Task: estimate the r2SCAN+rVV10 result for the etch step F2(g) → F (on a further Si) + F (on the site's own Sn and its neighbour Si), with the surface's Sn-Si parted (the first reaction of F2 near the Sn-Si back bond of (*Si)2(*SiH)SnH; Sn in place of the reacting Si atom) on Si(100)-(2×1), with one H on each dimer atom (1.18 nm² cell) (remark: not checked against measurements).
Answer: reaction energy ΔEr (product relative to isolated reactants) -6.13 eV

Q: What does RPBE//rev-vdW-DF2 give for the formation of 2 O* from surface-bound O₂ on the (101̄5) facet of Ru with C₂H₅ already adsorbed at an areal density of 5.9 nm⁻² (slab cell with a surface area of 1.35 nm²) (remark: not checked against measurements; it may split as it lands; the layer rearranges into a lower form than its reference; the layer has a lower arrangement that the search missed; the search may have missed a lower arrangement of the layer)?
A: The reaction energy at infinite separation of the adsorbed species is -3.51 eV.

Task: estimate the HSE06-D3(BJ)//r2SCAN+rVV10 result for the reaction O-GaMe2* + O3 → O-GaMe(CH2-OOOH)* (oxidant's insertion; following O-H* + GaMe3 → O-GaMe2* + CH4; the grafted Ga is bonded to one O and one OH of the surface) on silanol-terminated SiO₂(101) in the α-cristobalite structure, αOH = 4.9 OH/nm² (single silanols only) (in-plane supercell area 1.63 nm²) (remark: not checked against measurements).
Answer: ΔE_rxn from the separated reactants to the product -2.14 eV and E_rxn at the most stable site found (product vs. separated reactants) -2.27 eV

Q: What does RPBE//rev-vdW-DF2 give for the reaction cyclo[C(CHC)CCHCHCH]* + O* → cyclo[C(CHC)CCCHCH]* + OH* on Rh(211) (remark: not checked against measurements)?
A: The reaction energy at infinite separation of the adsorbed species is 0.01 eV.

Task: estimate the rev-vdW-DF2 result for the elementary step Si₂H₆_ad → 2 SiH₃_ad on Mo(110) with a Si precoverage of 10.7 × 10¹⁴ atoms/cm² (slab cell with a surface area of 1.12 nm²) (remark: not checked against measurements).
Answer: reaction energy at infinite separation of the adsorbed species -1.29 eV

Q: What does r2SCAN+rVV10//rev-vdW-DF2 give for the decomposition of adsorbed SiCl₄ to adsorbed SiCl₃ and adsorbed Cl on silicon-terminated TiSi(210) (indexed with b < c < a) (remark: not checked against measurements)?
A: The reaction energy at infinite separation of the adsorbed species is -1.56 eV.

Task: estimate the r2SCAN+rVV10 result for the etch step *WCl3 + *Cl → WCl4(g) (the W is an adatom, and takes Cl from the terrace) on W(110) with a terrace Cl density of 3.5 per nm² (1.13 nm² slab cell) (remark: not checked against measurements; a structure isn't fully relaxed).
Answer: energy change of the surface reaction up to the adsorbed products, without desorption 0.52 eV

Q: What does RPBE//rev-vdW-DF2 give for SiHBr* dissociation to SiH* + Br* over the hexagonal MoSi₂(101̄1) surface with Si termination (remark: not checked against measurements; the surface itself rearranges)?
A: The reaction energy at infinite separation of the adsorbed species is -0.45 eV.

Q: What does ωB97M-V//r2SCAN+rVV10 with a CCSD(T) cluster correction give for the reaction N-SiCl3* + N2H4 → N-SiCl2(NHNH2)* + HCl (co-reactant's ligand exchange; following N-H* + SiCl4 → N-SiCl3* + HCl; the grafted Si is bonded to one NH of the surface) on β-Si3N4(0001) with 6.0 NH2 and 6.0 NH per nm² (1.50 nm² cell) (remark: not checked against measurements; other bonds change too)?
A: The E_rxn (separated products vs. separated reactants) is 0.26 eV, the ΔE_rxn from the separated reactants to the adsorbed products, prior to desorption is -0.76 eV and the product desorption energy is 1.01 eV.

Task: estimate the rev-vdW-DF2 result for SiFI₃* → SiFI₂* + I* on the Si-terminated C54-TiSi₂(111) surface (remark: not checked against measurements).
Answer: reaction energy at infinite separation of the adsorbed species -1.19 eV

Q: What does RPBE//rev-vdW-DF2 give for the reaction MoCp2* → Mo(Cp)* + (Cp)* on Mo/N-terminated β-Mo2N(001) (remark: this method puts whole depositions too far uphill)?
A: The reaction energy at infinite separation of the adsorbed species is -0.25 eV.

Q: What does ωB97M-V//r2SCAN+rVV10 give for the etch step *HfF4 + HCl(g) → *HfF4-Cl + H (on 1 O) (HCl splitting its H-Cl bond) on a-HfO₂ with an areal fluorine density of 6.7×10¹⁴ cm⁻² (Hf site, CN = 7, starting bonds (Å): O 1.96/2.03/2.03, F 2.16/2.18/2.25/2.43, cell 1.19 nm²) (remark: not checked against measurements; one patch of a glass that a learned potential made; one site of one small amorphous model; other bonds change too; the product isn't quite the equation's; the surface is metastable, as it has a lower form)?
A: The ΔE from the separated reactants to the product is -1.17 eV.